| crystal | space group | system | theory | remark | energy of substitution [eV] |
|---|---|---|---|---|---|
| TaMoS4 | P-3m1 | Bi substituting for S (site 1 of 4), 1 in 24 | PBE+D3(BJ) | - | 1.82 |
| AlGaP$_2$ | P$\bar{4}$m2 | selenium-for-phosphorus substitution ($\mathrm{Se_{P}}$), 1/16 substitution | MACE-MPA-0 (machine-learned potential) | - | -0.02 |
| CdMg$_3$O$_4$ | Amm2 | indium-for-cadmium substitution ($\mathrm{In_{Cd}}$), 1/4 substitution | vdW-DF-C09 | doubtful: it includes the strain energy of another functional's geometry | 0.02 |
| 1T-HfSe2 | P-3m1 | As substituting for Se, 1 in 18 | PBE+D3(BJ) | doubtful | 1.88 |
| baddeleyite-type titanium dioxide | - | zirconium-for-titanium substitution ($\mathrm{Zr_{Ti}}$), 1/8 substitution | PET-MAD-S 1.6 (machine-learned potential) | - | -1.07 |
| Sc$_4$Ir$_7$Si$_6$ | Im$\bar{3}$m | germanium-for-silicon substitution ($\mathrm{Ge_{Si}}$), 1/12 substitution | PBE | - | 0.52 |
| La$_2$Pt$_3$AuSi$_4$ | C2 | germanium-for-silicon substitution ($\mathrm{Ge_{Si}}$) (site 1 of 2), 1/12 substitution | PBE | doubtful: it includes the strain energy of another functional's geometry | 0.36 |
| WSnSe$_4$ | P$\bar{6}$m2 | chromium-for-tungsten substitution ($\mathrm{Cr_{W}}$), 1/4 substitution | MACE-MPA-0 (machine-learned potential) | doubtful: it includes the strain energy of another functional's geometry | 0.71 |
| Al4TeSeS2 | P3m1 | P substituting for S (site 1 of 2), 1 in 8 | PBE+D4 | doubtful: it includes the strain energy of another functional's geometry | 1.95 |
| Zn$_2$BVAs$_4$ | I$\bar{4}$ | silicon-for-boron substitution ($\mathrm{Si_{B}}$), 1/4 substitution | LDA | doubtful: it includes the strain energy of another functional's geometry | -0.82 |
| Ge$_{11}$Si | P1 | indium-for-germanium substitution ($\mathrm{In_{Ge}}$) (site 3 of 11), 1/22 substitution | PET-MAD-S 1.6 (machine-learned potential) | - | 0.39 |
| GaAlN2 | P3m1 | O substituting for N (next to 1 Al and 3 Ga), 1 in 18 | r2SCAN | doubtful: it includes the strain energy of another functional's geometry | -0.16 |
| 3C-silicon carbide | - | aluminum-for-silicon substitution ($\mathrm{Al_{Si}}$), 1/16 substitution | PET-OMat-S (machine-learned potential) | - | 1.41 |
| ZnAl$_2$ | P$\bar{3}$m1 | cadmium-for-aluminum substitution ($\mathrm{Cd_{Al}}$) (next to 12 Al), 1/16 substitution | PBEsol | - | 0.53 |
| Mo$_3$B$_2$ | P4/mbm | phosphorus-for-boron substitution ($\mathrm{P_{B}}$), 1/12 substitution | r²SCAN+SOC | doubtful: it includes the strain energy of another functional's geometry | 0.90 |
| Ga$_4$P$_3$As | P$\bar{4}$m2 | zinc-for-gallium substitution ($\mathrm{Zn_{Ga}}$) (next to 2 As and 2 P), 1/16 substitution | PBE | doubtful: it includes the strain energy of another functional's geometry | 0.72 |
| CuGaSSe | Cc | iodine-for-sulfur substitution ($\mathrm{I_{S}}$), in-plane biaxial strain of +0.75%, (001)-oriented ({001} in the tetragonal setting), 1 of 8 sites doped | PBE | - | 1.88 |
| pyrite-type copper disulfide | - | phosphorus-for-sulfur substitution ($\mathrm{P_{S}}$), 1/16 substitution | PBE | doubtful: it includes the strain energy of another functional's geometry | 0.16 |
| ScGaAl$_2$N$_4$ | Pm | carbon-for-nitrogen substitution ($\mathrm{C_{N}}$) (next to 3 Al and 1 Sc), (010) biaxial strain ε = +3% (a {11-20} plane of the underlying hexagonal structure), substituted fraction 1/16 | vdW-DF-cx | doubtful: it includes the strain energy of another functional's geometry | 4.59 |
| Li$_5$NbO$_5$ | C2/m | lead-for-lithium substitution ($\mathrm{Pb_{Li}}$) (site 2 of 3), 1/15 substitution | MACE-MPA-0+D3(BJ) (machine-learned potential) | - | 3.51 |
| Sc2PbSnO6 | R3 | Ti substituting for Sc (site 1 of 2), 1 in 6 | vdW-DF2 | doubtful: it includes the strain energy of another functional's geometry | 1.16 |
| monoclinic potassium hexachlorostannate | - | cesium-for-potassium substitution ($\mathrm{Cs_{K}}$), 1/8 substitution | r²SCAN+D3(BJ) | doubtful: it includes the strain energy of another functional's geometry | -0.18 |
| Sb4S3Te3 | - | I substituting for Te (site 1 of 3) in a sheet, 1 in 6 | RPBE | doubtful: it includes the strain energy of another functional's geometry | 0.40 |
| TiWAl6 | P4/mmm | Fe substituting for W, 1 in 4 | MACE-MPA-0 (machine-learned potential) | - | 0.11 |